First-principles data

(001)-oriented La₂RuPd₃Ge₄ surface in P4̄m2, no. 115, a half-occupied layer of La termination above Pd | DFT-r2SCAN | workfunction 2.04 eV
ScRh3 in Pm-3m, (100) surface, ending in 2 Rh over ScRh | DFT-r2SCAN | workfunction 4.85 eV